[r2SCAN] am-Ga₂O₃, Ga atom (bonded to 4 O; 3.85 Å from the defect) at interstitial H (charge -1; as a hydroxyl; nearest metals Ga at 2.4 Å, Ga at 2.4 Å, Ga at 2.6 Å, Ga at 2.6 Å and Ga at 2.6 Å) (remark: such values missed their lab check; a learned potential made the glass; metals trap two of the electrons; includes a lasting rearrangement of the glass): ⁷¹Ga quadrupole coupling C_Q (eQV_zz/h) = -19.1 MHz, electric field gradient asymmetry parameter = 0.64
[HSE06 on r2SCAN geometries] amorphous oxide of Ga and Zn in the atomic ratio 5:1, Ga atom (bonded to 4 O; 3.81 Å from the defect) at an O vacancy (charge 0; the missing O was bonded to 3 Ga; nearest metals Ga at 1.5 Å, Ga at 1.8 Å, Ga at 2.4 Å, Zn at 3.2 Å and Ga at 3.5 Å) (remark: such values missed their lab check; a learned potential made the glass): ⁷¹Ga quadrupole coupling C_Q (eQV_zz/h) = -20.3 MHz
[LAK on r2SCAN geometries] amorphous mixed oxide of indium, gallium and zinc in the atomic proportions 3:2:1, Ga atom (bonded to 5 O at 1.87 to 1.99 Å), defect-free, quenched sample 8 (remark: such values missed their lab check; a learned potential made the glass): ⁷¹Ga quadrupole coupling C_Q (eQV_zz/h) = -14.0 MHz
[LAK on r2SCAN geometries] amorphous In-Ga-Zn oxide (In:Ga:Zn = 2:3:1), Ga atom (neighbours O at 1.86, 1.89, 2.01 and 2.17 Å; H at 1.62 Å; nearest metal In at 3.28 Å; 1.62 Å from the defect) at an O vacancy holding one H (charge -1; as H on metal; the missing O was bonded to 2 In and 2 Ga; nearest metals Ga at 1.8 Å, In at 2.4 Å, Ga at 2.5 Å, In at 3.1 Å and In at 3.3 Å) (remark: such values missed their lab check; a learned potential made the glass; it may ionize in a larger cell; metals trap two of the electrons, and in HSE06 such forms are almost never as stable as charge +1): ⁷¹Ga quadrupole coupling C_Q (eQV_zz/h) = -22.6 MHz, electric field gradient asymmetry parameter = 0.55
[LAK on r2SCAN geometries] amorphous In-Ga oxide (In:Ga = 1:5), Ga atom (bonded to 4 O; 3.12 Å from the defect) at an O vacancy with two H 4.2 and 7.2 Å away (charge +2; as one H on metal and a hydroxyl; the missing O was bonded to 3 Ga; the metals nearest to the vacant site are Ga at 1.9 Å, Ga at 2.2 Å, Ga at 2.3 Å, Ga at 3.0 Å and Ga at 3.0 Å) (remark: such values missed their lab check; a learned potential made the glass): ⁷¹Ga quadrupole coupling C_Q (eQV_zz/h) = 20.2 MHz
[LAK on r2SCAN geometries] amorphous oxide of In and Ga in the atomic ratio 1:1, Ga atom (bonded to 4 O; 2.56 Å from the defect) at interstitial H (charge -1; as a hydroxyl; nearest metals Ga at 2.3 Å, Ga at 2.6 Å, In at 2.6 Å, Ga at 2.6 Å and In at 2.7 Å) (remark: such values missed their lab check; a learned potential made the glass; metals trap two of the electrons, and in HSE06 such forms are almost never as stable as charge +1; includes a lasting rearrangement of the glass): ⁷¹Ga quadrupole coupling C_Q (eQV_zz/h) = 19.9 MHz
[HSE06 on r2SCAN geometries] amorphous In-Ga-Zn oxide (In:Ga:Zn = 1:4:1), Ga atom (bonded to 4 O; 2.88 Å from the defect) at an O vacancy (charge +2; the missing O was bonded to 2 Ga and 1 Zn; nearest metals Ga at 2.2 Å, Zn at 2.5 Å, Ga at 2.9 Å, Ga at 3.0 Å and Ga at 3.2 Å) (remark: such values missed their lab check; a learned potential made the glass; includes a lasting rearrangement of the glass): ⁷¹Ga quadrupole coupling C_Q (eQV_zz/h) = -28.7 MHz
[LAK on r2SCAN geometries] amorphous Ga-Zn oxide (Ga:Zn = 1:1), Ga atom (bonded to 4 O; 2.63 Å from the defect) at interstitial H (charge -1; as a hydroxyl; nearest metals Zn at 2.5 Å, Ga at 2.5 Å, Zn at 2.5 Å, Ga at 2.6 Å and Ga at 3.0 Å) (remark: such values missed their lab check; a learned potential made the glass; metals trap two of the electrons; includes a lasting rearrangement of the glass): ⁷¹Ga quadrupole coupling C_Q (eQV_zz/h) = -10.0 MHz
[LAK on r2SCAN geometries] amorphous oxide of In and Ga in the atomic ratio 1:2, Ga atom (bonded to 4 O; 3.28 Å from the defect) at an O vacancy (charge 0; the missing O was bonded to 2 In and 1 Ga; nearest metals In at 1.6 Å, Ga at 1.8 Å, In at 2.7 Å, Ga at 3.0 Å and Ga at 3.3 Å) (remark: such values missed their lab check; a learned potential made the glass; the sign means little, as η is near 1): ⁷¹Ga quadrupole coupling C_Q (eQV_zz/h) = -15.1 MHz
[LAK on r2SCAN geometries] amorphous oxide of Ga and Zn in the atomic ratio 2:1, Ga atom (bonded to 5 O at 1.88 to 2.21 Å), defect-free, quenched sample 4 (remark: such values missed their lab check; a learned potential made the glass): ⁷¹Ga quadrupole coupling C_Q (eQV_zz/h) = -12.6 MHz